First-principles data

Q: What does DD-r²SCAN give for the Sr<sub>Hf</sub>-Ta<sub>Hf</sub> complex in monoclinic hafnia (most stable configuration of each charge state) (remark: the supercell may bias an open shell's anisotropy; not checked against measurements)?
A: The rate of change of the formation energy with equibiaxial tensile strain in (001), charge -2, Fermi level at the top of the valence band is -289 meV/% and the strain derivative of the defect formation energy under uniaxial tension along [100], charge state -2, Fermi level at the VBM is -164 meV/%.